Calculated properties

* [Ru(C₂H₆O₇P₂)(H₂O)₄] in water, octahedral, singlet, ligand bound by 2 phosphoryl O, protonated at alcohol O and phosphoryl O ×2; ligand, in any protonation state: 1-hydroxyethane-1,1-diphosphonate: B3LYP-D4/C-PCM with 12 explicit outer waters average Ru–O(phosphoryl) bond length 2.147 angstrom, mean Ru–O(water) bond distance 2.158 angstrom, number of hydrogen bonds donated to outer-sphere water molecules 8, number of H-bonds accepted from outer-shell waters 8